Calculated properties

rev-vdW-DF2 run on TMA precursor adsorbed on bare Cu(100), non-dissociative adsorption, θ = 0.99 nm⁻² finished: shortest bond from adsorbate Al to surface Cu = 2.54 Å
ωB97M-V//ωB97X-D3(BJ) run on gaseous Ir(NH2)2, name: diamidoiridium finished: change in the anion's energy on relaxing from the neutral's geometry = 0.01 eV
r2SCAN+rVV10 run on wurtzite AlN alloyed with Sc at 25% of the cation sites, (0001) film biaxially strained by +1%, one Al₃₆Sc₁₂N₄₈ SQS, P reversal in 48 f.u., lowest path found, path unconstrained (remark: not checked against measurements) finished: switching barrier = 71.0 meV per formula unit
PBE0-D3(BJ)//ωB97X-D3(BJ) run on gas-phase dissociation nBuOH → nPr + CH2OH, parent molecule: 1-butanol (remark: not checked against measurements) finished: bond dissociation energy at 0 K = 3.48 eV
RPBE//r2SCAN+rVV10 run on Mo(110) with 0.9 O per nm² on its terrace, etch step *MoO + *O → MoO2(g) (the Mo is an adatom, and takes O from the terrace), 1.12 nm² cell (remark: not checked against measurements; its electronic state is in doubt; other bonds change too; the open-shell product is less sure) finished: reaction energy (to the separated products) = 4.82 eV, desorption energy of the gaseous product = 4.73 eV
DD-PBE0 on HSE06 geometries run on 4H-silicon carbide, pair made of As on the Si site and a vacant C site, 4H polytype, charge 0, spin 1/2, on the hexagonal site of Si and the quasi-cubic site of C, about Cs symmetry, nucleus: Si with 4 C at 1.88 to 1.90 Å, 3.06 Å from the atom with the most spin, mean of 2 alike finished: net spin on the atom (in its Voronoi cell) = 0.018 electrons
B2GP-PLYP-D3(BJ)//ωB97X-D3(BJ) run on gaseous RuClBr3⁻, quartet, anion of: tribromochlororuthenium (remark: a ground state's spin is unsure) finished: electronic energy of the sextet relative to the quartet = 0.06 eV, electronic energy of the doublet relative to the quartet = 0.29 eV
ωB97M-V//ωB97X-D3(BJ) run on gaseous LiI, name: lithium iodide finished: I 5p share of the orbital emptied by vertical ionization = 99 %, root-mean-square radius of the orbital emptied by vertical ionization = 1.5 Å
HSE06 + Boltzmann transport with a constant relaxation time run on rhodium triphosphide (RhP₃) (Im-3), r2SCAN lattice parameters and atomic positions (remark: the same calculation in r2SCAN missed its lab check on Hall coefficients for a constant mean free path; its Fermi surface is small, so slight doping could change this greatly; the mean Hall coefficient's sign depends on the scattering that is assumed) finished: ordinary weak-field Hall coefficient at 295 K (negative if electron-like) = 2390 ×10⁻¹⁰ m³/C
DD-RSH-CAM run on zinc-blende gallium phosphide (F-43m), As on the P site finished: only stable charge = 0.00 e
B3LYP-D4/C-PCM run on intermediate in the aqueous cleavage of the Si-O bond of Si(C(CH3)3)(OH)2-OSiH3 (a cluster model of a low-k film or a silane's monolayer) by OH⁻, 3 further explicit waters, etchant at 1 mol/L, associative path; at this point: adduct finished: Si-O distance (bond to the leaving group) = 1.782 Å
ωB97M-V//ωB97X-D3(BJ) run on gas-phase dissociative ionization e⁻ + Fe(acac)2 → Fe(acac) + acac⁺ (rearranged) + 2 e⁻, acac: acetylacetonato (remark: not checked against measurements; a ground state's spin is unsure) finished: thermochemical threshold energy at 0 K = 13.19 eV
rev-vdW-DF2 run on Fe on Mo's site beside an adatom of H in free-standing monolayer 2H-MoS2 (remark: its spin or shape changed in this method; such values missed their lab check) finished: transition level above valence band (+2/+1) = -1.01 eV, transition level below conduction band (+2/+1) = 2.74 eV, transition level relative to the vacuum level (+2/+1) = -7.17 eV, transition level above valence band (+1/0) = 0.51 eV, transition level below conduction band (+1/0) = 1.21 eV, transition level relative to the vacuum level (+1/0) = -5.65 eV
HSE06 + one-dimensional multiphonon theory run on zinc-blende Si₀.₅Ge₀.₅ (F-43m), Cd on the Si site, atomically ordered alloy, net magnetization 1 μB/cell (q = -1), 0 μB/cell (q = -2) (remark: from an extrapolated curve; other routes probably dominate; such values missed their lab check badly, and real capture can be far faster) finished: direct multiphonon capture cross-section at 450 K (hole capture at charge -2) = 6.6e-22 cm², direct multiphonon capture coefficient at 300 K (hole capture at charge -2) = 2.8e-16 cm³/s, activation energy of the capture cross-section near 300 K (hole capture at charge -2) = 0.21 eV
vdW-DF2 run on Si(OEt)4 adsorbed on bare Rh(111), coverage 1.01 per nm², intact (remark: the same calculation in r2SCAN+rVV10 missed its lab check) finished: adsorption energy (negative if bound) = -1.05 eV
scalar-relativistic MP2 run on pair of neutral I and Pt atoms in vacuum, b = 0 trajectory on the lowest electronic state found, as a function of relative translational energy (remark: not checked against measurements) finished: distance of closest approach (at 300 eV) = 1.027 Å, distance of closest approach (at 1000 eV) = 0.770 Å